First-principles data

Crystal; Case; Theory; Remark; Result
dimerized Si(100) slab (2×1 reconstruction, one terminal H per dimer atom); "gain peak (mostly the C-C stretch of CH bonded to two C and Ru; the higher in wavenumber of 2 such) in the infrared difference spectrum (after less before, reacting groups only, field normal to the surface, 20 cm-1 line width) of the step Si-H* + RuCp2 → Si-Ru(C5H5)* + CpH, cell covering 1.2 square nanometres"; r²SCAN+rVV10; the product may have lower forms; wave number (harmonic) 1370 cm⁻¹
gaseous GeCl(NMe2)2⁺; singlet, cation of: chlorobis(dimethylamido)germanium; ωB97X-D3(BJ); -; "Hirshfeld charge of the germanium atom 0.66 e; Hirshfeld charge of the chlorine atom 0.01 e; Hirshfeld partial charge on each N(CH3)2 ligand 0.16 e"
a-InZnO (In:Zn = 1:2); "O atom (neighbours Zn at 2.05 Å (which has 4 O), In at 2.12 Å (5 O), In at 2.12 Å (6 O), Zn at 2.16 Å (5 O); 2.39 Å from the defect) at an O vacancy holding two H (charge +1; as two H on metals; the missing O was bonded to 2 In and 2 Zn; nearest metals Zn at 1.9 Å, In at 2.1 Å, In at 2.3 Å, Zn at 3.0 Å and Zn at 3.4 Å)"; HSE06 on r²SCAN geometries; "a learned potential made the glass; this form is never the stable one in HSE06"; "isotropic ¹⁷O hyperfine constant a_iso -27.4 MHz; smallest-magnitude principal value of the ¹⁷O hyperfine tensor -9.7 MHz; intermediate-magnitude principal value of the ¹⁷O hyperfine tensor -9.8 MHz; ¹⁷O hyperfine tensor eigenvalue of greatest magnitude -62.6 MHz"
H interstitial in 5:1:3 (In:Ga:Zn) amorphous In-Ga-Zn oxide; -; HISS + transition-state theory with r²SCAN prefactors; "a learned potential made the glass; the activation energy is too high, to judge by measurements"; σ_Ea of the defect diffusion coefficient over samples, charge +1, 100 to 400 °C 0.17 eV
cubic antiperovskite Ca3AuN; at the r2SCAN equilibrium geometry; LAK; -; mean Fermi velocity v_F 5.40 ×10⁵ m/s
HfO2 (Pca2₁); (001) thin film, +3% epitaxial strain, lowest unconstrained path found for ferroelectric switching of 32 f.u.; DFT (PBEsol); "not checked against measurements; the path passes a structure below both polar states; its saddle is one of uniform reversal"; barrier height for polarization switching 8.4 meV per formula unit
amorphous SiO2 with 4.1 Si-CH3 per nm²; "surface O atom (bonded to Si, and to Al of the adsorbate; 0.4 Å below the adsorbate-free surface's top heavy atom) beside reacted AlMe3 (split into C2H6Al (on O) and CH3 (on Si)), coverage 0.69 per nm²"; r²SCAN on r²SCAN+rVV10 geometries; "one small patch, and a learned potential made the glass; other products may be lower"; "net Bader charge of the oxygen atom in the ground state -1.63 e; Bader charge of O with the core hole (hole charge included) -0.91 e"
Mo(NH3)Cl(ad) → Mo(NH2)Cl(ad) + H(ad) on β-Mo2N(001) (Mo/N-terminated); -; RPBE//rev-vdW-DF2; -; forward activation barrier from the adsorbed reactant 0.88 eV